Computed values

Task: estimate the PET-MAD-S 1.6 (machine-learned potential) result for orthorhombic As₄GaIn₅Sb₂ (Pmm2, orthorhombic).
Answer: volume per atom 29.5 A^3/atom

Q: What does DFT-HSE06 give for cubic Cu₃Nb (Fm3̄m, cubic) (remark: doubtful: it includes the strain energy of another functional's geometry)?
A: The ΔEf is 0.16 eV atom⁻¹.

Task: estimate the PBEsol+DMFT result for Cr3Al4 (I4/mmm).
Answer: highest long-lived on-site d-electron moment in the paramagnetic (PM) phase 1.852 μ_B and highest instantaneous on-site magnetic moment of the d electrons 2.588 μ_B

Q: What does DFT-r2SCAN give for orthorhombic AgCuNi₄ (Amm2, orthorhombic)?
A: The volume per atom is 11.9 A^3/atom.

Task: estimate the r2SCAN+rVV10 result for orthorhombic CdMgSe₂ (Pmmn, orthorhombic) (using the PbMgSe₂ cell parameters).
Answer: theoretical Eg^dir 0.796 eV

Q: What does MACE-MPA-0 (machine-learned potential) give for tetragonal HfMoN₃Zr (I4mm, tetragonal)?
A: The ΔEf is -1.29 eV atom⁻¹.

Q: What does OFR2 give for orthorhombic triuranium octoxide (Cmmm, orthorhombic) (starting from the C222 structure)?
A: The largest on-site spin moment is 0.762 μ_B and the total energy with respect to the Cmmm structure is 0.00 meV atom⁻¹.

Q: What does DFT (LDA) give for CoNi4 (I4/m)?
A: The elastic modulus C13 is 206.6 GPa, the elastic modulus C33 is 361.4 GPa, the elastic modulus C44 is 172.0 GPa, the largest on-site spin moment is 1.651 μ_B, the magnetocrystalline anisotropy energy (positive for an easy axis) is -0.020 meV atom⁻¹ and the volumetric magnetocrystalline anisotropy Kmc (positive for easy axis, negative for easy plane) is -0.321 MJ/m³.
Experiment gives Co0.2Ni0.8 (alloy, Fm-3m) a magnetic anisotropy constant of -0.0004 MJ/m³ (293 K, K1; composition in %).

Q: What does DFT-r2SCAN give for trigonal CuMg₂ (P3̄m1, trigonal)?
A: The ΔEf is 0.13 eV atom⁻¹.
As measured, CuMg2 (Fddd) has a formation enthalpy of -6.95 kcal/mol, or -0.1 eV/atom (298 K).

Q: What does DFT-PBEsol give for tetragonal CrNNb (P4/nmm, tetragonal)?
A: The elastic modulus C33 is 540.5 GPa, the elastic modulus C44 is 126.6 GPa, the VRH Poisson's ratio is 0.260, the polycrystalline longitudinal elastic wave velocity vl is 8.180 km s⁻¹, the polycrystalline transverse sound velocity is 4.657 km s⁻¹ and the θD^el is 695.0 K.

Q: What does DFT-PBEsol give for cubic AlCo₄W (F4̄3m, cubic)?
A: The ΔEf is -0.09 eV atom⁻¹.

Task: estimate the DFT-r2SCAN result for orthorhombic silicon carbide (Pnnm, orthorhombic).
Answer: theoretical Eg^dir 1.373 eV
When SiC (cubic, F-43m) is measured, the smallest direct gap is 6.0 eV (300 K).

Task: estimate the DFT-HSE06 result for cubic AuRh₇ (Fm3̄m, cubic) (uniaxial strain ∥ [110]: -2.4%).
Answer: DOS within ~0.2 eV of EF 1.058 states/eV per atom, E(ε) − E(0) 8.928 meV atom⁻¹ and axial stress under uniaxial loading (tensile positive) -9.081 GPa

Task: estimate the SevenNet-0 (machine-learned potential) result for CdSbSe2I (C2/m).
Answer: minimum optical phonon frequency ω_min at the Γ point (imaginary modes negative) -30.86 cm-1

Q: What does SevenNet-0 (machine-learned potential) give for orthorhombic AuCdY₄Zn₂ (Pmm2, orthorhombic) (biaxial ε∥ = +0.75%, (100) plane)?
A: The volume per atom is 24.1 A^3/atom.

Task: estimate the mBEEF result for monoclinic BiS₃Sb (C2/m, monoclinic) (remark: doubtful: it includes the strain energy of another functional's geometry).
Answer: ΔEf -0.23 eV atom⁻¹

Q: What does MACE-MPA-0 (machine-learned potential) give for monoclinic MoRh₈W₃ (Pm, monoclinic)?
A: The volume per atom is 14.6 A^3/atom.

Q: What does DFT (LDA) give for Al5MoRh4 (P4/mmm)?
A: The magnetization M is 0.00 μ_B/atom.

Q: What does DFT (LDA) give for rhombohedral InMg₂N (R3̄m, rhombohedral)?
A: The theoretical band gap Eg is 0.00 eV.

Task: estimate the DFT-HSE06 result for ilmenite CdSnO3 (R-3) (+2% uniaxial strain along [11-20]).
Answer: theoretical band gap Eg 2.75 eV
Experiment gives unstrained CdSnO3 (ilmenite, R-3) a band gap of 3.07 eV.

Q: What does DFT-r2SCAN give for monoclinic Al₅BN₅P (Cm, monoclinic) (remark: doubtful)?
A: The directionally averaged hole effective mass (harmonic mean) is 0.361 mₑ.

Q: What does MACE-MPA-0 (machine-learned potential) give for tetragonal GeHfOs₄Zn₂ (P4/mmm, tetragonal)?
A: The minimum optical phonon frequency ω_min at the Γ point (imaginary modes negative) is 63.31 cm-1.

Q: What does RPA@PBEsol give for monoclinic C₂FeY₂ (C2/m, monoclinic) (spin-restricted) (remark: doubtful: it includes the strain energy of another functional's geometry)?
A: The energy relative to the ferromagnetically initialized state is -0.17 meV per Fe atom.

Q: What does DFT-PBEsol give for hexagonal CaH₆LuNa (P6̄, hexagonal)?
A: The ΔEf is -0.56 eV atom⁻¹.